First-principles data

Q: What does DFT-HSE06 give for a regular O atom (as a self-trapping site) near the interface of amorphous Al2O3 on amorphous InGaZn4O7 (2.5 Å from interface 2 in a-InGaZn4O7, coordinated by 3 In) (remark: one site in one model; shallow levels aren't counted)?
A: The stable charge state q for any EF in the a-InGaZn4O7 gap is 0.00 e.